First-principles data

r²SCAN predicts that Cl4ITl (Fddd) has a net moment of 0.00 μB/atom.
r²SCAN gives alpha-lithium boron nitride a net moment of 0.00 μB/atom.
optB86b-vdW gives AgK5O2S (P4/mmm) a net moment of 0.00 μB/atom.
r²SCAN gives C4Hf5N (Immm) a net moment of 0.00 μB/atom.
r2SCAN+rVV10 predicts that Ag2SeSiTe2 (Cmc21) has a net moment of 0.00 μB/atom.
r²SCAN gives Ca2CuPd2 (Immm) a net moment of 0.00 μB/atom.
r²SCAN predicts that Er3Pt2Si3 (Cmcm) (remark: 4f moments left out) has a net moment of 0.00 μB/atom.
r2SCAN+U gives BaCu2O4 (Cmmm) a net moment of 0.00 μB/atom.
r2SCAN+rVV10 predicts that Zn3CrO6 (P-1) has a net moment of 0.00 μB/atom.
r²SCAN predicts that MgO6ReSr2 (C2/m) has a net moment of 0.10 μB/atom.
r²SCAN predicts that antiperovskite Y3TlC (Pm-3m) has a net moment of 0.00 μB/atom.
HSE gives tungsten trioxide (Pbcm) a net moment of 0.00 μB/atom.
HSE06+D3 gives H4SeSm2 (R-3m) (remark: 4f moments left out) a net moment of 0.00 μB/atom.
vdW-DF3-opt2 gives TlGeS (R-3m) a net moment of 0.00 μB/atom.
r²SCAN predicts that GdIrGe (Pnma) has a net moment of 0.00 μB/atom.
r²SCAN gives Ga3N4Y (Cm) a net moment of 0.00 μB/atom.
r²SCAN predicts that Ca2Hf3O8 (C2/m) has a net moment of 0.00 μB/atom.
GGA-PBEsol predicts that Ni3C (R-3c) has a net moment of 0.00 μB/atom.
r²SCAN gives La2InO (Cmcm) (remark: the magnetic order is undecided) a net moment of 0.07 μB/atom.
r2SCAN+U predicts that CaCrLaMoO6 (Pc) has a net moment of 0.10 μB/atom.
r²SCAN gives IrMnS4 (P21/c) a net moment of 0.00 μB/atom.
r²SCAN gives La3Pd6Al2 (Im-3m) a net moment of 0.12 μB/atom.
r2SCAN+rVV10 predicts that orthorhombic palladium disulfide has a net moment of 0.00 μB/atom.
r²SCAN gives AuSiTh (P-6m2) a net moment of 0.00 μB/atom.